DFT results

* interstitial O in amorphous InGaZnO4, at a site where it rests at charge 0 as a peroxide ion, with O bonded to Ga at 1.88 Å, Zn at 2.07 Å, and O bonded to Zn at 2.00 Å, Zn at 2.22 Å: HISS (remark: a learned potential made the glass; not checked against measurements, and a related check on crystals missed; a single hole may be bound too weakly; one site in one model; includes a lasting rearrangement of the glass; a lower form of another sort isn't counted) effective U parameter (correlation energy) -0.80 eV
* surface reaction Si$_2$H$_6$(ads) → 2 SiH$_3$(ads) on Mo(110) with 2.3 preadsorbed Cp ligands per nm², 1.75 nm² cell: rev-vdW-DF2 (remark: this method missed its lab check on clean surfaces' barriers; the path may rise further; any barrier to entering the layer is left out; only an estimate, as no saddle converged; the top lies below the separated reactants or products) transition-state energy referenced to the vapour-phase reactant -0.43 eV
* HfO$_2$($\bar{1}$11) (monoclinic, fluorinated surface, 18.3 F/nm²), ligand transfer F* + SiCl(CH3)3 → Cl* + SiF(CH3)3, which hands Cl to a top Hf atom (originally bonded to 5 F and 3 O), 1.31 nm² cell: rev-vdW-DF2//r²SCAN+rVV10 (remark: r2SCAN+rVV10 missed its lab check on barriers; a lower path may exist; a surface atom is also pulled from its site; the starting site has a lower form; the surface is metastable, as it has a lower form) intrinsic barrier from the adsorbed state 1.47 eV, E$_{TS}$ − E$_{separated}$ reactants 0.99 eV, reverse barrier height referenced to the adsorbed products 0.88 eV, largest cumulative energy rise from any state to a later one on the reaction and desorption pathway 1.47 eV
* NiSi2 [Fm-3m], Ni-Si divacancy: r2SCAN (remark: not checked against measurements; which defect holds an off-stoichiometry is unsure) E$_{bind}$ (isolated defects minus complex) for Si vacancy and Ni vacancy 0.08 eV
* α-cristobalite SiO$_2$(101) with a single-silanol density of 4.9 nm⁻², band of the antisymmetric C-H stretch of CH3 bonded to Si (6 modes per cell) at the reacting site before the step O-SiMe3* + SiH(NMe2)3 → O-SiH(NMe2)2* + SiMe3(NMe2) (earlier: SiMe3(NMe2) binds at O-H and loses NMe2 as HNMe2), 1.6 nm² cell: PBEsol (remark: not checked against measurements) infrared intensity I$_⊥$ (per cell, field perpendicular to the surface plane) 7.7 km/mol
* bulk AlAs (F-43m) in which 1.56% of the aluminum sites are occupied by silicon (impurity density 3.4×10²⁰ cm⁻³), periodic array of neutral dopants, at the undoped r2SCAN lattice: r2SCAN (remark: the same calculation in HSE06 missed its lab check) Δm*$_{opt}$/m*$_{opt}$ due to SOC (rigid-band undoped host, same electron count) 0.0 %
* atomic O on Rh (111) pre-dosed with MeCp at 1.9 nm⁻², 1.57 nm² cell: RPBE//rev-vdW-DF2 (remark: the same calculation in rev-vdW-DF2 missed its lab check on clean surfaces) formation energy referenced to gas-phase H$_2$O and H$_2$ 0.57 eV
* isolated slab with 6 metal-atom layers built from bulk P21/c ZrO$_2$ in the (001) orientation, 2×1 cell, bare, doped with 1 Nb for Zr and 1 N for O per 54 Å² cell, dopants in the second cation layer: one-shot HSE06 on r²SCAN+rVV10 orbitals and geometries (remark: not checked against measurements; the k-mesh can miss a band edge) IP (surface near the dopants) 8.65 eV, ionization potential on the side away from the dopants 8.50 eV, electron affinity of the surface near the dopants 3.73 eV, EA (far face) 3.58 eV, calculated band gap (counting any surface states) 4.92 eV
* pristine AlN(10$\bar{1}$0), N atom (in C8H24N4Ta; bonded to 2 C and Ta, and to Al of the surface; one of 2 alike) of reacted Ta(NMe2)5 (split into C8H24N4Ta (on Al and N) and C2H6N (on Al)), coverage 0.59 per nm²: r²SCAN ΔSCF on r²SCAN+rVV10 geometries (remark: not checked against measurements; other products may be lower) N 1s binding energy shift with respect to N bonded to 2 C and Ta in gaseous pentakis(dimethylamido)tantalum, average of 5 such atoms 1.30 eV, initial-state effect on the N 1s CLBE shift, referenced to N bonded to 2 C and Ta in Ta(NMe2)5 vapor, mean over 5 such atoms 2.16 eV, final-state contribution to the N 1s core-level shift vs. N bonded to 2 C and Ta in gas-phase Ta(NMe2)5, averaged over 5 such atoms -0.86 eV
* scission of surface-bound Co(PF$_3$)$_4$ into surface-bound Co(PF$_3$)$_3$ and PF$_3$ on the Co/Si termination of CoSi$_2$(110): r²SCAN+rVV10//rev-vdW-DF2 (remark: the same calculation in rev-vdW-DF2 missed its lab check) forward activation barrier from the adsorbed reactant 0.17 eV
* S diffusion along the Ir(111)/Al-terminated α-Al$_2$O$_3$(0001) coincidence interface, matched at 3:1 surface cells, rotated by 30°, Al2O3 strained by -1.1% and -1.1%: RPBE (remark: the same calculation in r2SCAN missed its lab check; an idealized interface; the cell's two interfaces act on each other across the thin layer) diffusion activation energy along [$\bar{1}$01], including any defect formation 1.99 eV, diffusion activation energy along [1$\bar{2}$1], including any defect formation 1.99 eV, minimum activation energy over directions, referenced to bulk diffusion -0.63 eV, E$_a$,gb(min) − E$_a$,bulk + ΔE$_{seg}$ -2.03 eV
* exchange reaction ReCl$_5$(g) + SiH$_2$I$_2$(g) → ReCl$_4$I(g) + SiH$_2$ClI(g): ωB97X-D3(BJ) (ωB97X-V for some structures) activation entropy ΔS‡ at 298 K and 1 bar (triplet pathway, relative to isolated reactants) -176.4 J/(mol K), ZPE(TS) − ZPE(separated reactants) for the triplet channel 1.7 kJ/mol